We ran r2SCAN+U on RbFeTc2O8 (P-3m1) and found that its net magnetization is 0.17 T and its DOS spin polarization at E_F is -100 %.
We ran r2SCAN meta-GGA on Nb2CrSi2 (P4/mbm) and found that its net magnetization is 0.37 T and its DOS spin polarization at E_F is 61 %.
When cobalt nickel germanide (CoNi12Ge3) (P4/mmm, no. 123) is calculated with r2SCAN meta-GGA, the net magnetization is 0.37 T and the DOS spin polarization at E_F is -62 %.
We ran r2SCAN meta-GGA on MgRh2PtB (P4/mmm) and found that its net magnetization is 0.067 T and its DOS spin polarization at E_F is 3 %.
We ran r2SCAN meta-GGA on Ti5Mn4Al (P4/mmm) and found that its net magnetization is 0.19 T and its DOS spin polarization at E_F is -56 %.
When Sc2FeC2 (Pnma) is calculated with r2SCAN meta-GGA, the net magnetization is 0.096 T and the DOS spin polarization at E_F is -2 %.
We ran r2SCAN meta-GGA on KEu(NH2)4 (C2/c) and found that its net magnetization is 0.44 T.
When TaWFe4 (F-43m) is calculated with r2SCAN meta-GGA, the net magnetization is 1.42 T and the DOS spin polarization at E_F is -15 %.